Simulation summary

| compound | symmetry | method | remark | heat of formation [eV per atom] |
|---|---|---|---|---|
| MgLaNi2Al2 | P-3m1 | r2SCAN | - | -0.4 |
| SrHOCl | P3m1 | SevenNet-l3i5 (machine-learned potential) | - | -2.1 |
| Al6BAs7 | R3m | HSE06 | doubtful: it includes the strain energy of another functional's geometry | -0.5 |
| C1 Nb2 S1 Te1 | P3m1, trigonal | optB88-vdW | - | -0.8 |
| Zr4Co4AlGa | C2/m | MACE-MPA-0 (machine-learned potential) | - | -0.5 |
| Cd1 Cs1 Gd1 Se3 | Cmcm, orthorhombic | PBEsol | - | -1.4 |
| Ag5 F8 In1 | C2/m, monoclinic | PET-MAD-S 1.6 (machine-learned potential) | doubtful: it relaxed to a cell whose proportions differ from the given one's by over 8% | -1.6 |
| Cd1 P1 S1 Sc1 | R3m, rhombohedral | r2SCAN | - | -1.0 |
| Hg3 Se4 Sn1 | I-42m, tetragonal | PBEsol | - | -0.2 |
| SrNi2Pb2 | I4/mmm | SevenNet-0 (machine-learned potential) | doubtful: it relaxed to a cell whose proportions differ from the given one's by over 8% | -0.1 |
| Bi3 Ga4 Sb1 | P-43m, cubic | r2SCAN | - | -0.1 |
| Fe5Co2Ni | F222 | MACE-MPA-0 (machine-learned potential) | - | 0.1 |